Q: What does r²SCAN+rVV10 give for monoclinic C20H10Br2O5 (#9)?
A: The average net Bader charge per C atom is 0.23 e, the average net Bader charge per H atom is 0.12 e, the average net Bader charge per O atom is -1.16 e and the average net Bader charge per Br atom is -0.05 e.

Q: What does r²SCAN+rVV10 give for monoclinic C12H14N2O4S (#7)?
A: The average net Bader charge per C atom is 0.43 e, the average net Bader charge per H atom is 0.17 e, the average net Bader charge per O atom is -1.22 e, the average net Bader charge per N atom is -1.31 e and the average net Bader charge per S atom is -0.08 e.

Task: estimate the r²SCAN+rVV10 result for monoclinic Ba5TeS4 (#12).
Answer: average net Bader charge per Ba atom 1.45 e, average net Bader charge per Te atom -1.37 e and average net Bader charge per S atom -1.47 e

Q: What does DFT (r2SCAN) give for Y3Ag2Al7 (R-3m)?
A: The average net Bader charge per Y atom is 1.48 e, the average net Bader charge per Ag atom is -1.54 e and the average net Bader charge per Al atom is -0.20 e.

Task: estimate the r²SCAN+rVV10 result for orthorhombic SrLaAuSeS2 (#63).
Answer: average net Bader charge per Sr atom 1.55 e, average net Bader charge per La atom 1.86 e, average net Bader charge per Au atom -0.19 e, average net Bader charge per Se atom -0.98 e and average net Bader charge per S atom -1.13 e

Task: estimate the DFT (r2SCAN) result for monoclinic Ca4AuBi (#11).
Answer: average net Bader charge per Ca atom 1.26 e, average net Bader charge per Au atom -2.79 e and average net Bader charge per Bi atom -2.25 e

Q: What does DFT (r2SCAN) give for hexagonal La3Co2In4 (#174)?
A: The average net Bader charge per La atom is 1.25 e, the average net Bader charge per Co atom is -0.80 e and the average net Bader charge per In atom is -0.54 e.

Q: What does r²SCAN+rVV10 give for LiAgThTe3 (Cmcm)?
A: The average net Bader charge per Li atom is 0.92 e, the average net Bader charge per Ag atom is -0.10 e, the average net Bader charge per Th atom is 2.01 e and the average net Bader charge per Te atom is -0.94 e.

Task: estimate the r²SCAN+rVV10 result for tetragonal SrGe2As2 (#105).
Answer: average net Bader charge per Sr atom 1.48 e, average net Bader charge per Ge atom 0.22 e and average net Bader charge per As atom -0.96 e

Q: What does r²SCAN+rVV10 give for RuH2Cl6 (C2/c)?
A: The average net Bader charge per Ru atom is 1.38 e, the average net Bader charge per H atom is 0.36 e and the average net Bader charge per Cl atom is -0.35 e.

Q: What does DFT (r2SCAN) give for rhombohedral AgAl6 (#148)?
A: The average net Bader charge per Ag atom is -1.06 e and the average net Bader charge per Al atom is 0.18 e.

Task: estimate the DFT (r2SCAN) result for Hf2TiNi4As4 (Pm).
Answer: average net Bader charge per Hf atom 1.64 e, average net Bader charge per Ti atom 1.46 e, average net Bader charge per Ni atom -0.20 e and average net Bader charge per As atom -0.98 e

Task: estimate the DFT (r2SCAN) result for tetragonal CaMg2Ge2 (#129).
Answer: average net Bader charge per Ca atom 1.41 e, average net Bader charge per Mg atom 1.51 e and average net Bader charge per Ge atom -2.22 e

Task: estimate the DFT (r2SCAN) result for trigonal Ba6RhPtAu (#163).
Answer: average net Bader charge per Ba atom 0.90 e, average net Bader charge per Rh atom -1.90 e, average net Bader charge per Pt atom -1.78 e and average net Bader charge per Au atom -1.56 e

Q: What does DFT (r2SCAN) give for Mg3Rh2In7 (C2/c)?
A: The average net Bader charge per Mg atom is 1.51 e, the average net Bader charge per Rh atom is -1.72 e and the average net Bader charge per In atom is -0.16 e.

Q: What does DFT (r2SCAN) give for tetragonal ScIr4Ga3 (#123)?
A: The average net Bader charge per Sc atom is 1.61 e, the average net Bader charge per Ir atom is -0.99 e and the average net Bader charge per Ga atom is 0.79 e.

Task: estimate the DFT (r2SCAN) result for La2NiPd3As4 (P-4m2).
Answer: average net Bader charge per La atom 1.63 e, average net Bader charge per Ni atom -0.07 e, average net Bader charge per Pd atom -0.47 e and average net Bader charge per As atom -0.44 e

Task: estimate the DFT (r2SCAN) result for Y5ScSe6 (C2/m).
Answer: average net Bader charge per Y atom 1.68 e, average net Bader charge per Sc atom 1.56 e and average net Bader charge per Se atom -1.66 e

Q: What does DFT (r2SCAN) give for orthorhombic TiVC (#62)?
A: The average net Bader charge per Ti atom is 1.30 e, the average net Bader charge per V atom is 0.65 e and the average net Bader charge per C atom is -1.95 e.

Q: What does DFT (r2SCAN) give for tetragonal NpMgPd6 (#123)?
A: The average net Bader charge per Np atom is 1.53 e, the average net Bader charge per Mg atom is 1.61 e and the average net Bader charge per Pd atom is -0.52 e.

Task: estimate the r²SCAN+rVV10 result for orthorhombic Sn2SbTe4 (#65).
Answer: average net Bader charge per Sn atom 0.70 e, average net Bader charge per Sb atom 0.65 e and average net Bader charge per Te atom -0.51 e

Task: estimate the r²SCAN+U+rVV10 result for monoclinic CeFe2Br8 (#12).
Answer: average net Bader charge per Ce atom 2.02 e, average net Bader charge per Fe atom 1.21 e and average net Bader charge per Br atom -0.55 e

Q: What does DFT (r2SCAN) give for monoclinic CaV2O6 (#15)?
A: The average net Bader charge per Ca atom is 1.66 e, the average net Bader charge per V atom is 2.29 e and the average net Bader charge per O atom is -1.04 e.

Q: What does DFT (r2SCAN) give for Ta3Ge (I-4)?
A: The average net Bader charge per Ta atom is 0.50 e and the average net Bader charge per Ge atom is -1.51 e.